Calculated properties

SrCaAg2 (Amm2) by DFT (LDA) → volume 26.6 Å³/atom
Cs2GeClBr5 (No. 107) by DFT-PBEsol → volume 33.0 Å³/atom
D022 VAl3 (I4/mmm), -1.6% uniaxial strain along [100] by MACE-MPA-0 (machine-learned potential) (remark: without LO-TO splitting) → highest zone-center phonon 335 cm-1
CsSnCl3 (Pnma) by rev-vdW-DF2 → formation energy -1.66 eV/atom
CsAg2Bi (No. 59) by DFT-r2SCAN → volume 34.6 Å³/atom
Ra2YMoO6 (No. 225), biaxially strained by +0.75% in the (001) plane by PET-MAD-S 1.6 (machine-learned potential) (remark: without LO-TO splitting) → highest zone-center phonon 652 cm-1
ScAl2N3 (No. 71) by DFT-HSE06 → calculated smallest direct gap 3.494 eV
SrCaPb2O6 (No. 26) by DFT-r2SCAN → formation energy -1.94 eV/atom
Ba4BiTe2Br (No. 139) by r2SCAN+D4 → volume 43.2 Å³/atom
Ti3N4 (No. 166), lattice fixed to that of Hf3N4 by DFT-r2SCAN → lowest optical phonon at the zone centre (negative if imaginary) -326.9 cm⁻¹
CdZn3S3Se (No. 160), shear strain of +4.5% between the [0001] and [11-20] directions by DFT-HSE06 (remark: without LO-TO splitting) → highest zone-center phonon 336 cm-1
Zr3Se2S (No. 155) by OFR2 → energy of mixing from ZrS and ZrSe in the P-6m2 structure 18.39 meV/atom